DFT results

When Ag diffusion along the symmetric tilt grain boundary of hcp Ru with boundary plane (10-12) and tilt axis [1-210] is calculated with RPBE (remark: the same calculation in r2SCAN missed its lab check), the energy of substitutional Ag above the most favourable Ag configuration there is 0.00 eV and the excess energy of the Ag_Ru–V_Ru defect complex over the most favorable Ag state there is 0.98 eV.